Calculated properties

## AgGaO₄Zn₂ (space group I4̄2m, #121)
HSE06+SOC results
σ_aa/τ at zero doping and T = 900 K: 0.00074 ×10¹⁸ per Ω m s
undoped conductivity σ along lattice vector c divided by scattering time τ at 900 K: 0.00073 ×10¹⁸ per Ω m s